DFT results

[r²SCAN+SOC] Ti3IrCuIn3 (P-6): near-Fermi-level density of states (DOS, window half-width ≈ 0.2 eV) = 0.722 states/eV per atom
[HSE06] TiCuPt (P6_3/mmc): near-Fermi-level density of states (DOS, window half-width ≈ 0.2 eV) = 0.564 states/eV per atom
[LDA] MoVAl6 (P4/mmm): near-Fermi-level density of states (DOS, window half-width ≈ 0.2 eV) = 0.541 states/eV per atom
[LAK] RhCu4Al5 (P4/m): near-Fermi-level density of states (DOS, window half-width ≈ 0.2 eV) = 0.226 states/eV per atom